| Crystal | Case | Theory | Remark | Result |
|---|---|---|---|---|
| InGaZnO4 in a low-density amorphous state at 5.53 g/cm³ | O atom (bonded to 1 In, 1 Ga and 1 Zn; 2.84 Å from the defect) at interstitial H (charge -1; as H on metal; nearest metals Zn at 1.6 Å, Zn at 1.7 Å, In at 3.2 Å, In at 3.4 Å and Zn at 3.4 Å) | r2SCAN meta-GGA | such values missed their lab check; a learned potential made the glass; usually not the lowest form at this charge | oxygen-17 quadrupolar coupling C_Q 5.01 MHz; η (EFG) 0.86 |
| non-crystalline In–Ga–Zn oxide with [In]:[Ga]:[Zn] = 2:1:1 | O atom (bonded to 1 In, 1 Ga and 1 Zn; 2.47 Å from the defect) at an O vacancy holding one H (charge -1; as H on metal; the missing O was bonded to 2 Ga and 1 Zn; nearest metals Ga at 1.7 Å, Ga at 1.9 Å, Zn at 2.4 Å, Ga at 2.6 Å and Ga at 3.7 Å) | r2SCAN meta-GGA | such values missed their lab check; a learned potential made the glass; the structure isn't a minimum in HSE06; metals trap two of the electrons, and in HSE06 such forms are almost never as stable as charge +1 | oxygen-17 quadrupolar coupling C_Q 5.21 MHz; η (EFG) 0.47 |
| amorphous Ga-Zn oxide (Ga:Zn = 1:5) | O atom (neighbours Zn at 1.90 Å (which has 4 O), Zn at 1.91 Å (4 O), Zn at 1.93 Å (4 O); 2.64 Å from the defect) at interstitial H (charge -1; as H on metal; nearest metals Zn at 1.6 Å, Zn at 1.7 Å, Zn at 2.2 Å, Zn at 2.8 Å and Zn at 3.2 Å) | r2SCAN meta-GGA | such values missed their lab check; a learned potential made the glass; usually not the lowest form at this charge; includes a lasting rearrangement of the glass | oxygen-17 quadrupolar coupling C_Q 4.72 MHz; η (EFG) 0.52 |
| non-crystalline In–Ga–Zn oxide with [In]:[Ga]:[Zn] = 1:2:1 | O atom (bonded to 3 Ga; 3.13 Å from the defect) at interstitial H (charge -1; as H on metal; nearest metals Zn at 1.8 Å, In at 1.9 Å, Zn at 2.8 Å, Ga at 3.0 Å and Zn at 3.2 Å) | HSE06 on r2SCAN geometries | such values missed their lab check; a learned potential made the glass; usually not the lowest form at this charge; includes a lasting rearrangement of the glass | oxygen-17 quadrupolar coupling C_Q 4.89 MHz |
| amorphous InGaO_x (In/Ga = 1/5) | O atom (bonded to 4 Ga; 2.54 Å from the defect) at interstitial H (charge +1; as a hydroxyl; nearest metals Ga at 2.4 Å, Ga at 2.5 Å, In at 2.5 Å, Ga at 2.8 Å and Ga at 2.9 Å) | LAK on r2SCAN geometries | such values missed their lab check; a learned potential made the glass | oxygen-17 quadrupolar coupling C_Q 2.75 MHz |
| non-crystalline In–Ga–Zn oxide with [In]:[Ga]:[Zn] = 3:1:1 | O atom (bonded to 2 In and 1 Ga; 3.65 Å from the defect) at an O vacancy (charge +2; the missing O was bonded to 3 In; nearest metals In at 2.6 Å, In at 2.6 Å, In at 2.7 Å, In at 3.1 Å and In at 3.5 Å) | r2SCAN meta-GGA | such values missed their lab check; a learned potential made the glass | oxygen-17 quadrupolar coupling C_Q 5.94 MHz; η (EFG) 0.70 |
| amorphous In-Ga-Zn oxide (In:Ga:Zn = 10:1:1) | O atom (bonded to 3 In and 1 Zn; 2.80 Å from the defect) at interstitial H (charge +1; as a hydroxyl; nearest metals Zn at 2.2 Å, In at 2.6 Å, In at 2.7 Å, In at 2.8 Å and In at 2.9 Å) | LAK on r2SCAN geometries | such values missed their lab check; a learned potential made the glass | oxygen-17 quadrupolar coupling C_Q -2.23 MHz |
| non-crystalline In2O3 | O atom (bonded to 3 In; to 4 In without the defect; 1.56 Å from the defect) at interstitial H (charge -1; as a hydroxyl; nearest metals In at 2.4 Å, In at 2.5 Å, In at 2.6 Å, In at 2.8 Å and In at 3.1 Å) | r2SCAN meta-GGA | such values missed their lab check; a learned potential made the glass; the structure isn't a minimum in HSE06; metals trap two of the electrons, and in HSE06 such forms are almost never as stable as charge +1; includes a lasting rearrangement of the glass | oxygen-17 quadrupolar coupling C_Q 2.94 MHz; η (EFG) 0.52 |
| amorphous InZnO_x (In/Zn = 1/3) | O atom (bonded to 1 In and 3 Zn at 1.91 to 2.08 Å), pristine structure from quench run 3 | LAK on r2SCAN geometries | such values missed their lab check; a learned potential made the glass; the sign means little, as η is near 1 | oxygen-17 quadrupolar coupling C_Q -1.56 MHz |
| non-crystalline In–Ga–Zn oxide with [In]:[Ga]:[Zn] = 3:1:2 | O atom (bonded to 2 In and 1 Zn; 2.72 Å from the defect) at an O vacancy holding two H (charge 0; as two H on metals; the missing O was bonded to 2 In, 1 Ga and 1 Zn; nearest metals In at 2.1 Å, In at 2.1 Å, Ga at 2.3 Å, Zn at 2.8 Å and Ga at 3.3 Å) | HSE06 on r2SCAN geometries | such values missed their lab check; a learned potential made the glass; includes a lasting rearrangement of the glass | oxygen-17 quadrupolar coupling C_Q 3.42 MHz |
| amorphous Ga2O3 | O atom (bonded to 3 Ga; 2.58 Å from the defect) at interstitial H (charge -1; as H on metal; nearest metals Ga at 1.6 Å, Ga at 2.1 Å, Ga at 2.8 Å, Ga at 2.8 Å and Ga at 3.5 Å) | r2SCAN meta-GGA | such values missed their lab check; a learned potential made the glass; usually not the lowest form at this charge | oxygen-17 quadrupolar coupling C_Q 5.00 MHz; η (EFG) 0.18 |
| non-crystalline In–Ga–Zn oxide with [In]:[Ga]:[Zn] = 5:1:6 | O atom (bonded to 2 In and 2 Zn; 2.40 Å from the defect) at an O vacancy holding two H (charge 0; as two H on metals; the missing O was bonded to 1 In, 1 Ga and 1 Zn; nearest metals Zn at 1.9 Å, Ga at 1.9 Å, In at 2.3 Å, Zn at 3.4 Å and Zn at 3.5 Å) | HSE06 on r2SCAN geometries | such values missed their lab check; a learned potential made the glass | oxygen-17 quadrupolar coupling C_Q 4.13 MHz |
| non-crystalline In–Ga–Zn oxide with [In]:[Ga]:[Zn] = 1:3:2 | O atom (bonded to 1 In and 2 Ga at 1.85 to 2.21 Å), pristine structure from quench run 2 | r2SCAN meta-GGA | such values missed their lab check; a learned potential made the glass | oxygen-17 quadrupolar coupling C_Q 5.37 MHz; η (EFG) 0.20 |
| non-crystalline In–Ga–Zn oxide with [In]:[Ga]:[Zn] = 2:1:2 | O atom (bonded to 2 In and 2 Zn at 1.92 to 2.20 Å), pristine structure from quench run 1 | r2SCAN with semicore states | such values missed their lab check; a learned potential made the glass | oxygen-17 quadrupolar coupling C_Q 3.49 MHz |
| amorphous In-Zn oxide (In:Zn = 1:1) | O atom (bonded to 2 In and 2 Zn at 1.97 to 2.09 Å), defect-free, quenched sample 2 | LAK on r2SCAN geometries | such values missed their lab check; a learned potential made the glass | oxygen-17 quadrupolar coupling C_Q -1.17 MHz |
| amorphous InZnO_x (In/Zn = 1/5) | O atom (bonded to 4 Zn; 2.62 Å from the defect) at an O vacancy (charge +2; the missing O was bonded to 4 Zn; nearest metals Zn at 1.9 Å, Zn at 2.0 Å, Zn at 2.1 Å, Zn at 2.5 Å and Zn at 2.9 Å) | HSE06 on r2SCAN geometries | such values missed their lab check; a learned potential made the glass | oxygen-17 quadrupolar coupling C_Q -1.97 MHz |
| non-crystalline In–Ga–Zn oxide with [In]:[Ga]:[Zn] = 5:1:3 | O atom (bonded to 3 In and 1 Zn; 3.70 Å from the defect) at interstitial H (charge +1; as a hydroxyl; nearest metals In at 2.5 Å, In at 2.5 Å, In at 3.0 Å, In at 3.0 Å and In at 3.0 Å) | r2SCAN meta-GGA | such values missed their lab check; a learned potential made the glass | oxygen-17 quadrupolar coupling C_Q -1.25 MHz; η (EFG) 0.75 |